{"compound": "HfO4Si", "space_group": "I41/amd, No. 141", "system": "P_i center, in the lowest-energy configuration along its migration path", "method": "PBEsol", "remark": "not checked against measurements", "relaxation volume in charge state -1 with the Fermi level at the valence band maximum [Å^3]": 14.1, "relaxation volume in charge state -1 with the Fermi level at the conduction band minimum [Å^3]": 10.4}
{"compound": "beta-N4Si3", "system": "Pt_i center, charge -2, atom: Pt with 5 Si at 2.47 to 3.10 Å and 9 N at 2.65 to 2.97 Å, part of the defect", "method": "HSE06 ΔSCF on r²SCAN geometries", "remark": "such values missed their lab check, which had only other elements", "ΔEB(Pt 4f) relative to Pt_Si (q = 0) [eV]": -5.81}
{"compound": "h-BN", "space_group": "P63/mmc", "system": "interstitial H next to interstitial H, at the measured lattice, charge +1, spin 1/2, about Cs symmetry, nucleus: N with 3 B at 1.44 to 1.46 Å, 2.16 Å from the atom with the most spin, mean of 2 alike", "method": "HSE06", "remark": "this charge is never the stable one", "integrated p spin density inside the atomic PAW sphere [electrons]": 0.103}
{"compound": "pair of neutral Ni and Br atoms in vacuum", "system": "lowest-lying state found, measured from the free-atom dissociation limit", "method": "scalar-relativistic ωB97M-V", "remark": "not checked against measurements", "pair potential V(r) at r = 0.25 Å [eV]": 10018.3, "pair potential V(r) at r = 0.3 Å [eV]": 6621.4, "pair potential V(r) at r = 0.35 Å [eV]": 4384.2, "pair potential V(r) at r = 0.4 Å [eV]": 2997.2, "pair potential V(r) at r = 0.45 Å [eV]": 2134.4, "pair potential V(r) at r = 0.5 Å [eV]": 1563.9}
{"compound": "the gas-phase dissociative electron attachment e⁻ + BiMe → Bi + CH3⁻", "method": "PBE0-D3(BJ)//ωB97X-D3(BJ)", "remark": "not checked against measurements", "thermochemical threshold at 0 K [eV]": 1.88}
{"compound": "α-cristobalite SiO2(101) with 4.9 single silanols per nm²", "system": "reaction O-SiH(NMe2)2* + O3 → O-Si(NMe2)2(OOOH)* (oxidant's insertion; following O-H* + SiH(NMe2)3 → O-SiH(NMe2)2* + HNMe2; the grafted Si is bonded to one O of the surface), 1.63 nm² cell", "method": "transition-state theory on HSE06-D3(BJ)//r²SCAN+rVV10", "remark": "not checked against measurements; one determinant describes ozone poorly", "log₁₀ of the rate of crossing the barrier from the gas, per free site, in s⁻¹, at p = 1 Torr and T = 100 °C": 2.4, "log₁₀ of the rate of crossing the barrier from the gas, per free site, in s⁻¹, at p = 1 Torr and T = 200 °C": 2.5, "log₁₀ of the rate of crossing the barrier from the gas, per free site, in s⁻¹, at p = 1 Torr and T = 300 °C": 2.6, "log₁₀ of the rate of crossing the barrier from the gas, per free site, in s⁻¹, at p = 1 Torr and T = 400 °C": 2.7, "log10 k (s⁻¹) for barrier crossing from the adsorbed state, 100 °C": 11.1, "log10 k (s⁻¹) for barrier crossing from the adsorbed state, 200 °C": 11.7}
{"compound": "In-Ga-Zn oxide (amorphous, 5:1:3 metal atomic ratio)", "system": "O atom (bonded to 3 In; 3.34 Å from the defect) at an O vacancy (charge 0; the missing O was bonded to 4 In; nearest metals In at 1.7 Å, In at 1.9 Å, In at 2.1 Å, In at 2.6 Å and Zn at 3.2 Å)", "method": "r2SCAN", "remark": "not checked against measurements; a learned potential made the glass; it may ionize in a larger cell; with the core hole its sign may differ", "O 1s XPS binding energy shift (initial-state approximation) referenced to the mean of all O sites in the defect-free film [eV]": -0.45, "O 1s binding energy shift in the initial-state approximation, relative to the same atom without the defect [eV]": -0.08}
{"compound": "gas-phase dissociative ionization e⁻ + tmeda → (CH3)2NCH2CH2N(CH2)CH3⁺ + H + 2 e⁻", "system": "parent molecule: tetramethylethylenediamine", "method": "CCSD(T)//ωB97X-D3(BJ)", "thermochemical threshold at 0 K [eV]": 8.98}
{"compound": "HfO2/SiO2 on Si(001) (model 2)", "system": "O atom (bonded to 2 Si at 1.61 Å with an angle of 131°; 2.9 Å into the amorphous SiO2 from the SiO2/HfO2 interface nearest the channel's lower face) in a stack", "method": "HSE06", "remark": "one small model of the interface", "q_IAO(O) in the ground state [e]": -0.92}
{"compound": "gas-phase reaction SiBr → Si + Br", "method": "ωB97M(2)//PBE0-D3(BJ)", "reaction enthalpy for bond cleavage at 298 K [kJ/mol]": 359.2}
{"compound": "In-Ga-Zn oxide (amorphous, 4:2:3 metal atomic ratio)", "system": "In atom (bonded to 5 O; 2.25 Å from the defect) at an O vacancy holding one H (charge +1; as H on metal; the missing O was bonded to 3 In; nearest metals In at 2.0 Å, In at 2.2 Å, In at 2.2 Å, Ga at 3.0 Å and Zn at 3.1 Å)", "method": "r2SCAN", "remark": "such values missed their lab check, which had only other elements; a learned potential made the glass", "¹¹⁵In nuclear quadrupole coupling constant (C_Q) [MHz]": 217, "η (EFG)": 0.32}
{"compound": "single K atom on freestanding monolayer 1H-WS2 with one W and its six coordinating S atoms removed", "method": "HSE06+rVV10 on r²SCAN+rVV10 geometries", "remark": "the same calculation in r2SCAN+rVV10 missed its lab check; the empty opening is metastable", "E_bind at the most favourable binding site, free-atom reference, positive when bound [eV]": 3.38, "ΔETS for atom permeation, referenced to the gas-phase atom [eV]": -2.05, "most favourable site energy, adatom on the perfect sheet taken as zero [eV]": -1.98, "transition-state energy for passing through the sheet, relative to an adatom on the pristine sheet [eV]": -0.65}
{"compound": "perovskite CaTiO3 with 1 Sc for Ti and 1 Nb for Ti in 8 formula units", "system": "lowest arrangement found, stress-free, space group P1, pseudocubic axes a ≤ b ≤ c, single domain at 0 K and fixed strain", "method": "r²SCAN+rVV10 with PBEsol's Born charges and ε∞", "remark": "this method missed its lab check; the cell is polar, so this may be a frozen ferroelectric's response; r2SCAN+rVV10 overestimates undoped CaTiO3's permittivity", "ΔD/(ε0 ΔE) along a between E = ±1 MV/cm": 149, "a-axis polarisation induced by a field of 1 MV/cm in the less polarisable sense [μC/cm²]": 11.83, "a-axis stored energy density U at 1 MV/cm for the stiffer polarity [J/cm³]": 3.52, "P_ind at 1 MV/cm along the more polarizable of +a and −a [μC/cm²]": 14.43, "volumetric energy density on charging to 1 MV cm⁻¹ in the dielectrically softer sense along a [J/cm³]": 4.95}
{"compound": "pair of neutral V and Br atoms in vacuum", "system": "energies in the center-of-mass system, collision at zero impact parameter, lowest state found", "method": "scalar-relativistic LDA", "remark": "not checked against measurements", "turning-point distance for a collision energy of 1000 eV [Å]": 0.549, "turning-point distance for a collision energy of 3000 eV [Å]": 0.3835}
{"compound": "Mo deposition on an Mo(110) substrate by thermal ALD with sequential exposures to MoO2I2 and then (CH3)2NNH2", "system": "doses: 10 Pa for 2 s then 100 Pa for 10 s, with 5 s purges", "method": "a mean-field microkinetic model on r²SCAN+rVV10//rev-vdW-DF2 (worse than guessing on published processes)", "remark": "this model missed its lab check; saturation is unsure, as dense layers rebuild the surface; no growth of Mo; that may be false, as this functional puts deposition too far uphill", "net Mo GPC at 200 °C [atoms/nm²]": 0.00, "net Mo GPC at 300 °C [atoms/nm²]": 0.00}
{"compound": "4H-CSi", "space_group": "P63mc, No. 186", "system": "As_Si-V_C associate, hk configuration, Si(h) and C(k) sites, total magnetic moment 0 μ_B for q = +3 and 1 μ_B for q = +2", "method": "HISS", "remark": "the pair isn't bound at some charges; this method missed its lab check", "triple donor level (3+/2+) above Ev [eV]": 1.11, "triple donor level (3+/2+) below Ec [eV]": 2.57}
{"compound": "fluorinated m-HfO2(-111) slab with 18.3 F atoms per nm² of surface", "system": "F atom (bonded to 2 Hf of the surface) of reacted F2 (split into 2 × F (on Hf)), at a coverage of 0.76/nm²", "method": "PBEsol ΔSCF on r²SCAN+rVV10 geometries", "remark": "its lab check passed, but had no case like this; the surface is metastable, as it has a lower form; other products may be lower", "binding energy Eb of the fluorine 1s level with respect to the vacuum level of the surface without adsorbates (calibrated to one measured line) [eV]": 692.52}
{"compound": "BPSG (Si28B6P4O75 model, Si:B:P = 14:3:2)", "system": "reaction B-O + H2O → B-OH + H-O of one molecule with one B-O bond, average of 3 typical bonds", "method": "PBE0-D3(BJ) on r²SCAN+rVV10 geometries", "remark": "the same calculation in r2SCAN+rVV10 missed its lab check on reaction energies; the glass is a bond-switching model", "reaction energy relative to the gas-phase molecule and the pristine glass (negative = exothermic) [eV]": -0.17}
{"compound": "Pt", "space_group": "Fm-3m, No. 225", "system": "isolated [110] wire in vacuum, 0.98 nm in diameter,, periodic cell containing 14 atoms", "method": "PBEsol", "mean relative bond-length change Δd/d0 on relaxing the ideal bulk-truncated structure [%]": -1.4, "maximum wire width measured from nucleus to nucleus [Å]": 8.0}
{"compound": "the gas-phase ligand exchange TaCl5 + Si2H6 → TaHCl4 + SiH3SiH2Cl", "method": "CCSD(T)//ωB97X-D3(BJ)", "remark": "not checked against measurements; its basis overbinds saddles with such heavy atoms, so the barrier is probably too low", "singlet TS enthalpy relative to isolated reactants (T = 298 K) [kJ/mol]": 75.2}
{"compound": "aqueous [Cu(C4H5NO4)(H2O)3]", "system": "octahedral, doublet, ligand bound by 1 amine N and 2 carboxyl O; ligand, in any protonation state: iminodiacetate", "method": "B3LYP-D4/C-PCM with no outer waters", "maximum harmonic vibrational wavenumber [cm⁻¹]": 3850}
{"compound": "Td-IrNbTe4", "space_group": "Pmn21, No. 31", "system": "crystal structure from r²SCAN, cell edges a, b, c in order of increasing length", "method": "PBEsol", "remark": "without dispersion, so weakly bound layers or chains may lie too far apart", "ρ₀λ product along a (constant mean free path approximation) [×10⁻¹⁶ Ω m²]": 64.4, "product of bulk resistivity and electron mean free path for current along b, with constant mean free path [×10⁻¹⁶ Ω m²]": 337, "product of bulk resistivity and electron mean free path for current along c, with constant mean free path [×10⁻¹⁶ Ω m²]": 193, "ratio λ/⟨σ⟩ of mean free path to direction-averaged conductivity (constant λ) [×10⁻¹⁶ Ω m²]": 127}
{"compound": "single I_Al defect 4.0 Å beneath the Al-terminated Al3Ti(110) surface", "method": "rev-vdW-DF2", "remark": "this method missed its lab check on pure metals", "substitution energy of I for Al (I referenced to gas-phase HI minus ½ H2, Al to solid Al) [eV]": 2.04}
{"compound": "Ti-alloyed polar Pca2₁ ZrO2 with Ti on 6.25% of cation sites", "system": "Zr30Ti2O64 SQS supercell, one configuration, matched to the polar phase's (111) plane at +3% biaxial strain, own lowest-energy orientation", "method": "r²SCAN+rVV10", "remark": "not checked against measurements; the polar phase is strongly distorted; the best-oriented polar phase is strongly distorted", "relative energy (polar Pca2_1 film = 0) [meV per formula unit]": 0.0}
{"compound": "loss of H⁺ from the monoanion HSO4⁻ to form the dianion SO4²⁻ in water", "system": "ligand, in any protonation state: sulfate", "method": "PBE0-D3(BJ)/SMD//B3LYP-D4 with 12 explicit outer waters", "remark": "the method's mean absolute error on like measurements is 1.6 log units", "pK_a at 25 °C": 2.9}
{"compound": "HCl adsorbed on zinc-blende ZnS(110), with one H2S for each top Zn, a third of them split into SH and H", "system": "coverage 0.82 per nm², reacted: split into Cl (on Zn) and H (on S), 1 Cl-H bond opened", "method": "RPBE-D3//r²SCAN+rVV10", "remark": "not checked against measurements; the surface is metastable, as it has a lower form; other products may be lower", "ΔE_ads, reactive, from the gas phase (exothermic < 0) [eV]": -0.46}
{"compound": "reaction 3 Rh(acac)(CO)2(g) + 4 SiH3CH3(g) → Rh3Si4(s) + 3 CH3CCH(g) + 3 CH2CO(g) + 9 CO(g) + 12 H2(g) + CH3(g)", "system": "acac: acetylacetonate", "method": "ωB97M(2) with measured sublimation enthalpies and rev-vdW-DF2's formation energy of the solid", "remark": "the same calculation in ωB97M-V missed its lab check", "heat of reaction at 298 K (ΔH) [eV]": 13.17}
{"compound": "[TiCl(H2O)5]²⁺(aq)", "system": "spin-1/2 octahedral complex", "method": "ωB97M-V/SMD//B3LYP-D4 with no outer waters", "Ti charge in Knizia's intrinsic atomic orbital scheme [e]": 1.38, "intrinsic atomic orbital (IAO) partial charge of the Cl ligand [e]": -0.47, "mean IAO charge of the aqua ligands [e]": 0.22, "highest IAO charge on any H atom [e]": 0.450, "atomic spin population of titanium": 1.01}
{"compound": "an isolated pair of neutral As and In atoms", "system": "lowest electronic state found", "method": "scalar-relativistic r²SCAN", "energy gap between the two lowest electronic configurations found at 0.4 Å [eV]": 0.82, "energy gap between the two lowest electronic configurations found at 0.45 Å [eV]": 0.38, "energy gap between the two lowest electronic configurations found at 0.5 Å [eV]": 0.28, "energy gap between the two lowest electronic configurations found at 0.6 Å [eV]": 0.56, "energy gap between the two lowest electronic configurations found at 0.7 Å [eV]": 0.11, "energy gap between the two lowest electronic configurations found at 1.8 Å [eV]": 0.74}
{"compound": "rutile TiO2 with 1 Hf for Ti in 8 formula units", "system": "(110) film clamped to the lattice of IrO2, space group Imm2", "method": "PBEsol", "remark": "not checked against measurements; functionals give different space groups; for one orientation of the dopants", "ΔE_strain relative to the unstrained structure [meV per formula unit]": 115.5, "average in-plane normal stress (positive in tension) [GPa]": 2.9, "basal-parameter misfit strain imposed on the film plane (+ tensile, − compressive) [%]": -3.42, "in-plane strain εc imposed through lattice constant c (tensile > 0) [%]": 5.98}
{"compound": "SiH3(NMe2) adsorbed on bare cubic TaN(100), distorted", "system": "molecular adsorbate, areal density 0.65 nm⁻²", "method": "r²SCAN+rVV10", "remark": "the thin slab distorts; the surface is metastable, as it has a lower form", "deformation energy of the surface [eV]": 0.44, "molecular deformation energy on adsorption [eV]": 2.47, "E_int between the deformed adsorbate and surface [eV]": -5.27, "E_ads,nl (nonlocal dispersion part of the adsorption energy) [eV]": -0.58}
{"compound": "8-formula-unit SrTiO3 perovskite supercell with 7 Ca substituted for Sr", "system": "single SQS, zero stress, space group Pm, pseudocubic axes a ≤ b ≤ c", "method": "PBEsol", "remark": "not checked against measurements; functionals disagree on how polar it is; omits the quantum motion that keeps real SrTiO3 non-polar; includes local shifts around the defects", "avg. Ti polar shift ∥ a [Å]": 0.000, "site-averaged Ti polar displacement δb [Å]": 0.032, "mean Ti polar displacement along the c axis [Å]": 0.031}